Computed values

The 193Ir Mössbauer spectrum of V5Ir4Pt (P4/mmm) was studied in r2SCAN, where its mean isomer shift δ with respect to metallic iridium equals 1.37 mm/s. Ir-193 Moessbauer spectrometry of monoclinic Ni3Ir7 (C2/m) was studied in r2SCAN, where its mean isomer shift δ with respect to metallic iridium equals 0.37 mm/s. The 193Ir Mössbauer spectrum of La2Ir3AgSn4 (P-4m2) was studied in r2SCAN, where its mean isomer shift δ with respect to metallic iridium equals -0.01 mm/s. The 193Ir Mössbauer spectrum of Sc2MnIr3Si4 (P-4m2) was studied in r2SCAN, where its mean isomer shift δ with respect to metallic iridium equals 1.10 mm/s. Within r2SCAN, the 193Ir Mössbauer spectrum of La3Ir4Zn7 (C2/m) is found to have a mean isomer shift δ with respect to metallic iridium of 1.07 mm/s. Within r2SCAN, Ir-193 Moessbauer spectrometry of tetragonal La2Ir4AgGe3 (P-4m2) is found to have a mean isomer shift δ with respect to metallic iridium of 0.16 mm/s. Within r2SCAN, Ir-193 Moessbauer spectrometry of tetragonal Sc2Ir3PtSi4 (P-4m2) is found to have a mean isomer shift δ with respect to metallic iridium of 0.90 mm/s. Within r2SCAN, Ir-193 Moessbauer spectrometry of orthorhombic HfIr6Al5 (Immm) is found to have a mean isomer shift δ with respect to metallic iridium of -0.19 mm/s. Ir-193 Moessbauer spectrometry of tetragonal NiRu4Ir5 (P4/mmm) was studied in r2SCAN, where its mean isomer shift δ with respect to metallic iridium equals 0.74 mm/s. Ir-193 Moessbauer spectrometry of monoclinic MgV2Ir3Sb3 (Cc) was studied in r2SCAN, where its mean isomer shift δ with respect to metallic iridium equals 0.51 mm/s. Ir-193 Moessbauer spectrometry of tetragonal Sc2Ir4GaSi3 (P-4m2) was studied in r2SCAN, where its mean isomer shift δ with respect to metallic iridium equals 0.75 mm/s. Within r2SCAN, Ir-193 Moessbauer spectrometry of tetragonal Ti4Ir5Zn (P4/mmm) is found to have a mean isomer shift δ with respect to metallic iridium of 0.93 mm/s. Within r2SCAN, Ir-193 Moessbauer spectrometry of monoclinic IrSe2 (C2/m) is found to have a mean isomer shift δ with respect to metallic iridium of -0.64 mm/s. Within r2SCAN, Ir-193 Moessbauer spectrometry of orthorhombic ScIr6Al5 (Immm) is found to have a mean isomer shift δ with respect to metallic iridium of -0.37 mm/s. Ir-193 Moessbauer spectrometry of tetragonal Sc2FeIr5B2 (P4/mbm) was studied in r2SCAN, where its mean isomer shift δ with respect to metallic iridium equals 0.12 mm/s. The 193Ir Mössbauer spectrum of Mg3Ir5Si2 (P4/mbm) was studied in r2SCAN, where its mean isomer shift δ with respect to metallic iridium equals -0.45 mm/s.